Simulation summary

CoPSe (P213)
functional: LDA
lowest optical phonon at the zone centre (negative if imaginary): 163.2 cm⁻¹